r²SCAN gives NiBaC2 [Amm2, no. 38] (at a temperature of 600 K) a lattice thermal conductivity of 5.3 W/m·K, a lattice thermal conductivity κl in the absence of isotopic disorder of 5.4 W/m·K, a lattice thermal conductivity at a grain size of 100 nm of 3.8 W/m·K, a lattice contribution to the thermal diffusivity of 2.2 mm²/s, a constant-volume heat capacity of 2.39 MJ/(m³ K) and a specific-heat-weighted anharmonic phonon linewidth in percent of frequency of 3.5.
As measured, MnF2 (P42/mnm) has a thermal conductivity of 7.7 W/(m K) (single crystal, along a, 300 K). r2SCAN+U predicts that alpha-PbO2-type manganous fluoride (at a temperature of 300 K) has a lattice thermal conductivity of 4.2 W/m·K, a lattice thermal conductivity κl in the absence of isotopic disorder of 4.2 W/m·K, a lattice thermal conductivity at a grain size of 100 nm of 3.5 W/m·K, a lattice contribution to the thermal diffusivity of 1.5 mm²/s, a constant-volume heat capacity of 2.82 MJ/(m³ K) and a specific-heat-weighted anharmonic phonon linewidth in percent of frequency of 3.4.
r2SCAN+rVV10 predicts that SrZrSe3 [Pnma] (at 600 K) has a lattice thermal conductivity of 0.96 W/m·K, a lattice thermal conductivity κl in the absence of isotopic disorder of 0.96 W/m·K, a lattice thermal conductivity at a grain size of 100 nm of 0.86 W/m·K, a lattice contribution to the thermal diffusivity of 0.60 mm²/s, a constant-volume heat capacity of 1.59 MJ/(m³ K) and a specific-heat-weighted anharmonic phonon linewidth in percent of frequency of 5.0.
r²SCAN predicts that CrAsTe [Pca2_1, no. 29] (at a temperature of 300 K) has a lattice thermal conductivity of 14 W/m·K, a lattice thermal conductivity κl in the absence of isotopic disorder of 14 W/m·K, a lattice thermal conductivity at a grain size of 100 nm of 6.4 W/m·K, a lattice contribution to the thermal diffusivity of 7.8 mm²/s, a constant-volume heat capacity of 1.79 MJ/(m³ K) and a specific-heat-weighted anharmonic phonon linewidth in percent of frequency of 0.48.
r2SCAN+U gives Mn4Be3Si3O12Se [P-43n, no. 218] (at a temperature of 300 K) a lattice thermal conductivity of 10 W/m·K, a lattice thermal conductivity κl in the absence of isotopic disorder of 10 W/m·K, a lattice thermal conductivity at a grain size of 100 nm of 4.5 W/m·K, a lattice contribution to the thermal diffusivity of 4.7 mm²/s, a constant-volume heat capacity of 2.15 MJ/(m³ K) and a specific-heat-weighted anharmonic phonon linewidth in percent of frequency of 1.1.
r²SCAN gives TbPS [Pnma, no. 62] (at a temperature of 600 K) a lattice thermal conductivity along the a axis of 3.4 W/m·K, a phonon thermal conductivity along b of 4.2 W/m·K and a lattice thermal conductivity along [001] of 1.7 W/m·K.
r²SCAN predicts that Ti2Cu [I4/mmm] (at 600 K) (remark: metallic, and in good metals electrons carry most of the heat; by r2SCAN, their part is 28 W/(m K) at 300 K; the lattice part leaves out scattering by electrons, so may be too high) has a lattice thermal conductivity of 3.7 W/m·K, a lattice thermal conductivity κl in the absence of isotopic disorder of 3.8 W/m·K, a lattice thermal conductivity at a grain size of 100 nm of 3.2 W/m·K, a lattice contribution to the thermal diffusivity of 1.4 mm²/s, a constant-volume heat capacity of 2.67 MJ/(m³ K) and a specific-heat-weighted anharmonic phonon linewidth in percent of frequency of 5.2.
r²SCAN predicts that PtLa2BaO5 [P4/mbm, no. 127] (at a temperature of 600 K) has a lattice thermal conductivity along the a axis of 1.5 W/m·K, a phonon thermal conductivity along b of 1.5 W/m·K and a lattice thermal conductivity along [001] of 1.7 W/m·K.
r2SCAN+U gives MnSiB2O6 [R-3, no. 148] (at a temperature of 600 K) a lattice thermal conductivity along the a axis of 8.6 W/m·K, a phonon thermal conductivity along b of 8.6 W/m·K and a lattice thermal conductivity along [001] of 4.7 W/m·K.
r²SCAN predicts that BaMg2As2O8 [R-3, no. 148] (at a temperature of 300 K) has a lattice thermal conductivity along the a axis of 4.2 W/m·K, a phonon thermal conductivity along b of 4.2 W/m·K and a lattice thermal conductivity along [001] of 1.6 W/m·K.
r²SCAN predicts that GaHo3S6 [Cmc2_1, no. 36] (at a temperature of 300 K) has a lattice thermal conductivity of 3.3 W/m·K, a lattice thermal conductivity κl in the absence of isotopic disorder of 3.3 W/m·K, a lattice thermal conductivity at a grain size of 100 nm of 1.9 W/m·K, a lattice contribution to the thermal diffusivity of 1.9 mm²/s, a constant-volume heat capacity of 1.69 MJ/(m³ K) and a specific-heat-weighted anharmonic phonon linewidth in percent of frequency of 1.6.
r²SCAN predicts that CoYC [P4_2/mmc, no. 131] (at a temperature of 300 K) (remark: metallic, and in good metals electrons carry most of the heat; the lattice part leaves out scattering by electrons, so may be too high) has a lattice thermal conductivity of 37 W/m·K, a lattice thermal conductivity κl in the absence of isotopic disorder of 37 W/m·K, a lattice thermal conductivity at a grain size of 100 nm of 23 W/m·K, a lattice contribution to the thermal diffusivity of 17 mm²/s, a constant-volume heat capacity of 2.18 MJ/(m³ K) and a specific-heat-weighted anharmonic phonon linewidth in percent of frequency of 0.30.